* La2RhAu2 intermetallic [C2/m, #12]: DFT (r2SCAN) nearest neighbours (Rh–Au) 2.75 Å, nearest neighbours (La–Rh) 2.89 Å
* C9H17NO3 [P21, #4]: r²SCAN+rVV10 nearest neighbours (H–N) 1.02 Å, nearest neighbours (H–O) 1.03 Å, nearest neighbours (C–H) 1.09 Å, nearest neighbours (C–O) 1.23 Å, nearest neighbours (C–N) 1.33 Å
* Tl2MgSnCl6 [P21/c]: r²SCAN+rVV10 nearest neighbours (Mg–Cl) 2.50 Å, nearest neighbours (Sn–Cl) 2.81 Å, nearest neighbours (Tl–Cl) 3.17 Å
* yttrium silicide Y5Si3 [I4/mcm, #140]: DFT (r2SCAN) nearest neighbours (Y–Si) 2.96 Å
* potassium iridium oxide K4IrO5 [I4, #79]: DFT (r2SCAN) nearest neighbours (Ir–O) 1.85 Å, nearest neighbours (K–O) 2.60 Å
* HfZr2Rh intermetallic [Cmcm, #63]: DFT (r2SCAN) nearest neighbours (Hf–Rh) 2.69 Å, nearest neighbours (Zr–Rh) 2.69 Å
* Pb2Bi2S5 [P-3m1]: r²SCAN+rVV10 nearest neighbours (Bi–S) 2.73 Å, nearest neighbours (Pb–S) 2.94 Å
* Sr6Sb2O11 [P1, #1]: DFT (r2SCAN) nearest neighbours (Sb–O) 1.91 Å, nearest neighbours (Sr–O) 2.37 Å
* Zr2Ag intermetallic [I4/mmm, #139]: DFT (r2SCAN) nearest neighbours (Zr–Ag) 3.02 Å
* BaMn(PO4)ClF [P21/c, #14]: r²SCAN+U nearest neighbours (P–O) 1.53 Å, nearest neighbours (Mn–O) 1.90 Å, nearest neighbours (Mn–F) 2.13 Å, nearest neighbours (Mn–Cl) 2.67 Å, nearest neighbours (Ba–F) 2.71 Å
* strontium calcium manganese oxide SrCa7Mn8O21 [P1, #1]: r²SCAN+U nearest neighbours (Mn–O) 1.83 Å, nearest neighbours (Ca–O) 2.23 Å, nearest neighbours (Sr–O) 2.47 Å
* C18H12N2O2 [P-1, #2]: r²SCAN+rVV10 nearest neighbours (H–N) 1.03 Å, nearest neighbours (C–H) 1.08 Å, nearest neighbours (C–O) 1.24 Å, nearest neighbours (C–C) 1.38 Å, nearest neighbours (C–N) 1.38 Å
* Sr4SnBi intermetallic [P4/mmm, #123]: DFT (r2SCAN) nearest neighbours (Sr–Sn) 3.42 Å, nearest neighbours (Sr–Bi) 3.49 Å
* Sr2Cu(BO3)2 [C2/m, #12]: r²SCAN+U nearest neighbours (B–O) 1.35 Å, nearest neighbours (Cu–O) 1.95 Å, nearest neighbours (Sr–O) 2.52 Å
* rubidium sodium neptunium iodide RbNa2NpI6 [R3, #146]: r²SCAN+U nearest neighbours (Np–I) 3.15 Å, nearest neighbours (Na–I) 3.18 Å, nearest neighbours (Rb–I) 3.57 Å
* Hf3NiPt2Al3 intermetallic [P-62m, #189]: DFT (r2SCAN) nearest neighbours (Ni–Al) 2.46 Å, nearest neighbours (Pt–Al) 2.72 Å, nearest neighbours (Hf–Pt) 2.78 Å
* rubidium sodium scandium fluoride Rb2NaScF6 [Fm-3m, #225]: DFT (r2SCAN) nearest neighbours (Sc–F) 2.02 Å, nearest neighbours (Na–F) 2.27 Å, nearest neighbours (Rb–F) 3.03 Å
* CaLaRh2N2 [P-4m2]: DFT (r2SCAN) nearest neighbours (Rh–N) 1.89 Å, nearest neighbours (Ca–N) 2.57 Å, nearest neighbours (La–N) 2.65 Å
* Sr2Ni2As2N [C2/m, #12]: DFT (r2SCAN) nearest neighbours (Ni–N) 1.80 Å, nearest neighbours (Ni–As) 2.36 Å, nearest neighbours (Sr–N) 2.67 Å
* YScCu2 intermetallic [P4/mmm, #123]: DFT (r2SCAN) nearest neighbours (Sc–Cu) 2.78 Å, nearest neighbours (Y–Cu) 3.03 Å
* La3AsPO [P21/m]: r²SCAN+rVV10 nearest neighbours (La–O) 2.35 Å, nearest neighbours (La–P) 2.93 Å, nearest neighbours (La–As) 3.09 Å
* zinc beryllium tungsten nitride Zn2BeWN4 [Pmn21, #31]: DFT (r2SCAN) nearest neighbours (Be–N) 1.77 Å, nearest neighbours (W–N) 1.85 Å, nearest neighbours (Zn–N) 2.01 Å
* iridium niobium selenide IrNb4Se10 [P-1, #2]: r²SCAN+rVV10 nearest neighbours (Nb–Se) 2.46 Å, nearest neighbours (Ir–Se) 2.53 Å
* Nd4GaSbS9 [Aea2, #41]: DFT (r2SCAN) nearest neighbours (Ga–S) 2.28 Å, nearest neighbours (Sb–S) 2.45 Å, nearest neighbours (Nd–S) 2.78 Å
* KAlH3 [Imm2]: DFT (r2SCAN) nearest neighbours (Al–H) 1.64 Å, nearest neighbours (K–H) 2.64 Å
* strontium yttrium silver selenide SrYAgSe3 [P21/m, #11]: r²SCAN+rVV10 nearest neighbours (Ag–Se) 2.64 Å, nearest neighbours (Y–Se) 2.86 Å, nearest neighbours (Sr–Se) 3.12 Å
* Li3Sc3GeSe8 [R-3m, #166]: DFT (r2SCAN) nearest neighbours (Ge–Se) 2.60 Å, nearest neighbours (Sc–Se) 2.69 Å, nearest neighbours (Li–Se) 2.76 Å
* barium beryllium oxide BaBeO2 [P3121, #152]: DFT (r2SCAN) nearest neighbours (Be–O) 1.58 Å, nearest neighbours (Ba–O) 2.67 Å
* Mg2Pt3In intermetallic [P-3m1, #164]: DFT (r2SCAN) nearest neighbours (Mg–Pt) 2.71 Å, nearest neighbours (Pt–In) 2.77 Å
* protactinium americium oxide Pa2AmO6 [P-3m1, #164]: DFT (r2SCAN) nearest neighbours (Pa–O) 2.14 Å, nearest neighbours (Am–O) 2.45 Å
* rubidium lanthanum plutonium telluride Rb2LaPuTe4 [P2/m, #10]: r²SCAN+rVV10 nearest neighbours (Pu–Te) 3.17 Å, nearest neighbours (La–Te) 3.23 Å, nearest neighbours (Rb–Te) 3.62 Å
* TaCoRhGa intermetallic [F-43m, #216]: DFT (r2SCAN) nearest neighbours (Co–Ga) 2.64 Å, nearest neighbours (Ta–Rh) 2.64 Å